Within PBE0-D3(BJ)/SMD//B3LYP-D4, the oxidation of the Si–Ge bond in the SiGe cluster model SiH(OH)2-GeH3 by H2O2 in aqueous solution (3 additional explicit waters, etchant concentration 1 mol L⁻¹, via a stepwise oxidation mechanism, not the lowest route located) (remark: this method missed its lab check; ωB97M-V's barriers for Ge and SiGe are far above those from measured etch rates) is found to have a largest free energy barrier at 25 °C measured from the reactants or any preceding minimum of 83.2 kJ mol⁻¹.
Substitutional Pd on the Si site at the interstitial-type Frank partial dislocation in cubic Si (Fd-3m, #227) (Burgers vector 1/3⟨111⟩, line along ⟨110⟩, fault plane (111), core structure: 5/7 ring, with every atom fourfold, one defect per 15.4 Å of line) was studied in HSE06 on r2SCAN geometries (remark: not checked against measurements), where its stable q (core site, EF − EV = Eg/2) equals 0.00 e, its most stable charge state in the bulk with the Fermi level at mid-gap equals 0.00 e, its Fermi level above the bulk VBM at which the defect in the bulk changes between charge states +2 and +1 equals 0.07 eV, its Fermi level above the bulk VBM at which the defect in the bulk changes between charge states +1 and 0 equals 0.36 eV and its Fermi level above the bulk VBM at which the defect in the bulk changes between charge states 0 and -1 equals 0.87 eV.
Within HSE06 hybrid DFT, an indium–oxygen divacancy (V_In–V_O) in bixbyite In2O3 (Ia-3, #206) (In site type: 6 × O at mean 2.19 Å, spin polarization 1 μB at q = 0 and 0 μB at q = -1) (remark: one charge is never the lowest (negative U); the host also self-traps holes; such energies were too low in their lab check) is found to have a vertical photoluminescence energy for hole capture at charge -1 of 0.42 eV and a vertical photoionization energy for hole emission from charge state 0 of 2.58 eV.
Within PBEsol at r2SCAN's lattice, N on O's site next to Zn on Ga's site in beta-Ga2O3 (C2/m) (charge +3, at a 4-fold site of Ga and a 3-fold site of O, C1 but nearly Cs symmetry) is found to have a mean N–O distance (defect N to 2 O neighbours) of 1.373 angstrom.
Within r2SCAN on HSE06 geometries, the Al-Al pair (Al_B–Al_B) in h-BN (at the measured lattice, charge +1, spin 1/2, about C2 symmetry, nucleus: N with 2 B at 1.42 to 1.43 Å and 1 Al at 1.77 Å, 2.63 Å from the atom with the most spin, mean of 2 alike) (remark: in a test radical the isotropic part was over 25% off the all-electron value) is found to have a ¹⁴N isotropic hyperfine coupling constant of 12.1 MHz and a ¹⁴N dipolar HFCC A_dip (A∥ = A_iso + 2A_dip) of 5.68 MHz.
A C atom (bonded to H and C, and to Si and Ti of the surface; one of 2 alike) of intact adsorbed C2H2 on clean (001)-oriented C54 TiSi2 surface (adsorbed at a surface density of 0.64 × 10¹⁴ per cm²) was studied in RPBE ΔSCF on r2SCAN+rVV10 geometries (remark: its lab check passed, but had no case like this; the thin slab distorts; the surface is metastable, as it has a lower form), where its C 1s core-level binding energy (CLBE, Fermi-level reference, aligned to one measured peak) equals 283.08 eV.
OH* → H* + O* on Si-terminated Mo3Si(110) with 11.8 O/nm² preadsorbed (A = 1.35 nm²) was studied in harmonic transition-state theory on r2SCAN+rVV10//rev-vdW-DF2 (remark: the same calculation in rev-vdW-DF2 missed its lab check on clean surfaces' barriers; the surface itself rearranges; the layer has a lower arrangement that the search missed; the layer rearranges into a higher form than its reference, and a lower one may exist), where its log10 of the forward rate constant in s⁻¹ at 200 °C equals -0.3, its log10 of the forward rate constant in s⁻¹ at 300 °C equals 1.9 and its log10 of the forward rate constant in s⁻¹ at 400 °C equals 3.5.
Within rev-vdW-DF2, an ordered monolayer of the phosphonic acid C6H7O3P (R-PO(OH)2 → RPO3H* + ½ H2, R = phenyl) on bare NiAl(110) (remark: not checked against measurements; a small difference, which magnifies errors) is found to have a grafting energy per additional molecule between grafting densities of 3.46 and 4.33 nm⁻² (negative = favourable) of -2.4 eV.
RhCl(CO)2 + HBr → RhHBrCl(CO)2 (gas phase, oxidative addition) was studied in CCSD(T)//ωB97X-D3(BJ) (remark: the same calculation in ωB97M-V missed its lab check on transition metals' reaction enthalpies), where its reaction enthalpy ΔHr (298 K) equals -54.3 kJ mol⁻¹.
Within HSE06 hybrid DFT, the F-vacancy pair (F_O–V_Hf) in tetragonal Hf1 O4 Si1 (I4_1/amd, #141) (charge 0, spin 1/2, about C1 symmetry, nucleus: O with 1 Si at 1.63 Å and 2 Hf at 2.11 to 2.28 Å, 2.82 Å from the atom with the most spin) (remark: this charge is never the stable one) is found to have a p-projected spin magnetization within the atom's PAW sphere of 0.019 electrons.
A B atom occupying a Si lattice site in orthorhombic C1 N4 Si2 (Aea2, #41) was studied in DD-RSH-CAM (remark: a lower state may be missing; this method missed its lab check), where its (0/1+) charge transition level above the VBM equals 0.55 eV.
Within RPBE//rev-vdW-DF2, the reaction Ru(C2H5)Cp(CO)2* → Ru(C2H5)Cp(CO)* + CO* on Ru(10-15) precovered with 8.9 NH per nm² (A = 1.69 nm²) (remark: the reactant is unbound in this method, so this means little) is found to have an ETS − EIS, with the adsorbed reactant as initial state of 0.27 eV.
Al(CH3CH(CH2)CH3)2Cl* → Al(CH3CH(CH2)CH3)2* + Cl* on the Al-terminated Ni2Al3(10-11) surface was studied in rev-vdW-DF2 (remark: this method puts whole depositions too far uphill), where its reaction energy relative to isolated adsorbed species, without coadsorbate interactions equals -0.19 eV.
1L MgCl2 on 1L GaS in parallel orientation with AbbA BcA registry (site order bottom to top, uppercase = anion, coherently strained layers) was studied in rev-vdW-DF2 (remark: not checked against measurements), where its computed VBM–CBM gap equals 2.39 eV.
a vacuum-separated Hf0.5Zr0.5O2 (101) slab containing 6 cation planes and constructed from the tetragonal structure (space group P42/nmc) (indexed on a 3.6 × 3.6 × 5.2 Å cell, Hf and Zr in alternate planes, with 2 H2O taken up on each face, doped with 1 Ti for Hf per 45 Å² cell, dopants in the outermost cation layer at the face with the higher vacuum level before doping) was studied in LDA on r2SCAN+rVV10 geometries (remark: not checked against measurements), where its solution energy relative to rutile TiO2 and monoclinic HfO2 equals -0.058 eV per Ti.
CHCCCHCO(ads) → CHCCCH(ads) + CO(ads) on Rh(100) was studied in RPBE//rev-vdW-DF2, where its ETS − EIS, with the adsorbed reactant as initial state equals 0.33 eV.
an N vacancy with added H near the Al2O3/GaN(0001) interface (distance from interface 2 6.2 Å, within GaN, (000-1) N-face in contact with Al2O3) was studied in TASK (remark: one site in one model; the passivant doesn't stay bonded at the defect; the same calculation in HSE06 missed its lab check), where its (+2/0) charge transition level above the VBM of GaN equals 1.74 eV.
polar orthorhombic (Pca21) ZrO2 with Y on 6.25% of the cation sites and Cl on 3.12% of the anion sites (stress-free, one quasi-random Zr30Y2O62Cl2 cell) was studied in DFT-LDA, where its average clamped static dielectric constant equals 25.1, its εaa(0) at fixed strain, a being the long axis equals 21.8, its ε22^S (static) equals 26.8 and its κ along the polar axis c (static, fixed strain) equals 26.6.
the reaction SiH3Cl* → SiH3* + Cl* on Si-terminated TaSi2(10-12) precovered with 9.2 Cl per nm² (1.53 nm² cell) was studied in RPBE//rev-vdW-DF2 (remark: the surface itself rearranges; the layer rearranges into a lower form than its reference; the layer has a lower arrangement that the search missed; the barrier may be too high, as the path starts above the reactants' lowest state; counts from the reactant's rearranged layer; the top may be too high, as its layer is in a higher form than the reactant's; may include a further rebuilding of the surface; the layer is metastable; the reactant is unbound in this method, so this means little), where its ETS − EIS, with the adsorbed reactant as initial state equals 4.04 eV.
Mode I cleavage on (100) in cubic Ba1 O3 Sn1 (Pm-3m, #221) (cubic perovskite phase, separation between atomic layers spaced 2.07 Å, Ba/O outer layer on one fracture face and Sn/O outer layer on the other) was studied in r2SCAN meta-GGA (remark: not checked against measurements), where its peak tensile stress in unrelaxed cleavage equals 18.7 GPa and its crack opening at the maximum of the traction–separation curve equals 0.41 angstrom.
an O vacancy near the interface of nitrided SiO2 on 4H-SiC(11-20) (2-coordinated site (all Si) in amorphous SiO2, 0.6 Å away from interface 1) was studied in HSE06 hybrid DFT (remark: one site in one model; this method missed its lab check; includes rebonding), where its mass-weighted displacement ΔQ between charge states +2 and 0 equals 6.8 amu^½ Å.
Within r2SCAN meta-GGA, an O atom (bonded to 3 In at 2.06 to 2.15 Å) in In-Ga-Zn oxide (amorphous, 3:2:1 metal atomic ratio) (quenched, defect-free, sample ID 8) (remark: such values missed their lab check; a learned potential made the glass) is found to have a ¹⁷O quadrupole coupling C_Q (eQV_zz/h) of -4.42 MHz and an asymmetry ηQ of the quadrupole coupling tensor of 0.78.
Al_6/TaC(100) (clean surface) (minimum-energy configuration found, non-reacted with the surface) was studied in DFT (PBEsol) (remark: the same calculation in r2SCAN+rVV10 missed its lab check; a larger cell may hold a lower, longer shape), where its E_detach (one atom to an isolated adatom) equals 0.55 eV.
An O atom (neighbours Ga at 1.87 Å (which has 4 O), Ga at 1.87 Å (4 O), Zn at 1.92 Å (4 O); 3.9 Å from the defect) at an O vacancy (charge 0; the missing O was bonded to 3 Ga; nearest metals Ga at 1.4 Å, Ga at 2.2 Å, Ga at 2.8 Å, Zn at 3.3 Å and Ga at 3.3 Å) in Ga-Zn-O in the amorphous phase (Ga:Zn at. ratio 2:1) (1 eV broadening applied, energy calibrant: measured ZnO peak) was studied in LAK with a full core hole on r2SCAN geometries (remark: such values missed their lab check; a learned potential made the glass), where its onset energy of the oxygen K-edge NEXAFS spectrum at the 0.25 Mb level equals 532.50 eV, its normalized first moment of the O K-edge XAS spectrum over 528–548 eV equals 538.77 eV, its O K-edge NEXAFS peak position (1st of 4) equals 533.5 eV, its energy of the 2nd of 4 peaks in the O K-edge XANES equals 534.9 eV, its energy of the 3rd of 4 peaks in the O K-edge XAS spectrum equals 537.1 eV and its energy of the 4th of 4 peaks in the oxygen K-edge X-ray absorption spectrum equals 540.6 eV.